r2SCAN+rVV10 predicts that P6/mmm TaB2(10-11) on Pnma Ca2Si(001) has a shortest distance across of 2.15 Å and an interface dipole of 1.91 eV. r2SCAN+rVV10 gives hexagonal Be(10-10) on top of trigonal CaIr<sub>2</sub>P<sub>2</sub>(10-10) a shortest distance across of 2.18 Å and an interface dipole of 1.02 eV. r2SCAN+rVV10 predicts that hexagonal Pt<sub>2</sub>Ge(10-10) on top of rhombohedral SrZrN<sub>2</sub>(10-14) has a shortest distance across of 2.09 Å and an interface dipole of 2.65 eV. r2SCAN+rVV10 gives cubic FeNi<sub>3</sub>(100) on top of scheelite-type ZrGeO<sub>4</sub>(001) a shortest distance across of 1.94 Å and an interface dipole of 0.59 eV. r2SCAN+rVV10 predicts that Pnma PtSi(100) on Cmcm SnSe(010) has a shortest distance across of 2.37 Å and an interface dipole of 0.89 eV. r2SCAN+rVV10 gives cubic CoSi(111) on top of hexagonal SrTa<sub>4</sub>O<sub>11</sub>(11-20) a shortest distance across of 1.62 Å. r2SCAN+rVV10 gives orthorhombic ZrPtGe(100) on top of tetragonal Ga<sub>2</sub>AsP(001) [zincblende (100)] a shortest distance across of 2.45 Å and an interface dipole of -0.54 eV. r2SCAN+rVV10 gives tetragonal WSi<sub>2</sub>(110) on top of orthorhombic PdS<sub>2</sub>(001) a shortest distance across of 2.22 Å and an interface dipole of -0.56 eV. r2SCAN+rVV10 gives tetragonal TaAs(001) on top of orthorhombic AlInN<sub>2</sub>(010) [wurtzite (10-10)] a shortest distance across of 1.98 Å and an interface dipole of 0.64 eV. r2SCAN+rVV10 predicts that fcc Pd(100) on top of hexagonal AcCl<sub>3</sub>(10-11) has a shortest distance across of 2.45 Å and an interface dipole of 0.01 eV. r2SCAN+rVV10 predicts that Pm-3m SmRh(110) on I23 Bi12GeO20(110) has a shortest distance across of 1.97 Å and an interface dipole of -0.50 eV. r2SCAN+rVV10 gives Pm-3m LaMg(100) on P63/mmc BN(0001) a shortest distance across of 2.67 Å and an interface dipole of 0.25 eV. r2SCAN+rVV10 gives P4/mmm TiAl(110) on Pmc21 InGaN2(100) [wurtzite (11-20)] a shortest distance across of 1.94 Å and an interface dipole of 0.63 eV. r2SCAN+rVV10 gives tetragonal MoO<sub>2</sub>(101) on top of orthorhombic InGaN<sub>2</sub>(010) [wurtzite (10-10)] a shortest distance across of 1.84 Å and an interface dipole of -0.58 eV. r2SCAN+rVV10 predicts that hexagonal Zr<sub>5</sub>Al<sub>3</sub>C(10-10) on top of cubic AlAs(110) has a shortest distance across of 2.52 Å and an interface dipole of 0.27 eV. r2SCAN+rVV10 predicts that orthorhombic Co<sub>2</sub>Si(100) on top of tetragonal Zn<sub>3</sub>P<sub>2</sub>(001) has a shortest distance across of 2.10 Å and an interface dipole of 0.00 eV.